First-principles data

TbErAg2Se4 [Cmm2, No. 35], vacant Tb site, at the chemical potential limit most favorable to the defect by r2SCAN with HSE06 band edges (remark: further charges may be stable) → formation energy with Fermi level in mid gap 0.07 eV